DFT results

r²SCAN gives monoclinic TiTc2O6 (space group C2/m, no. 12) a formation energy of -2.19 eV atom⁻¹.

r²SCAN+U gives tetragonal CsFeF4 (space group P4/mmm, no. 123) a formation energy of -2.84 eV atom⁻¹.

HSE06 predicts that monoclinic Ge(NH3)Br2 (space group P21/m, no. 11) has a calculated band-gap energy of 3.88 eV.

PBEsol+U+V (U and V by linear response) gives monoclinic Zn2Fe3O6 (space group C2/m, no. 12) (element: Fe) a largest atomic magnetic moment from PBEsol+U+V of 3.90 Bohr magnetons.

PBE gives Ta4VGe3B (space group Cmcm) a net magnetic moment μ of 0.00 μB per atom.

HSE06 gives monoclinic RbTaO2(SeO4) (space group P21/m, no. 11) a calculated direct gap E_g^dir of 5.16 eV.

r²SCAN gives orthorhombic HfNi3H4 (space group Pmc21, no. 26) a ρ_calc of 9.74 g/cm^3, a formation energy with respect to competing phases of 20 meV per atom, an E_coh of 3.96 eV atom⁻¹ and a density of states at the Fermi energy of 0.21 per eV per atom.

r²SCAN+rVV10 predicts that tetragonal K4Mn2SnAs4 (space group I-42m, no. 121) has a formation energy of -0.53 eV atom⁻¹.

PBE predicts that cubic LiTmIr2 (space group Fm-3m, no. 225) has a mean atomic volume of 16.2 Å3/atom.

r²SCAN+rVV10 gives orthorhombic LiAg3S2 (space group Ibam, no. 72) a formation energy of -0.44 eV atom⁻¹.

r²SCAN gives tetragonal ThMnRhP2 (space group P42/mmc, no. 131) a formation energy of -1.07 eV atom⁻¹.

r²SCAN+rVV10 predicts that tetragonal CsTl2NbS4 (space group I-42m, no. 121) has a formation energy of -1.00 eV atom⁻¹.